CCSD(T)//PBE0-D3(BJ) gives the gas-phase reaction Mg(OiPr)2 + H2O → Mg(OH)(OiPr) + iPrOH (remark: not checked against measurements) a ΔH_rxn at 298 K of 4.4 kJ/mol.